Calculated properties

CdSnGe2O6 [C2/c] | PBEsol | calculated band gap E_g 1.28 eV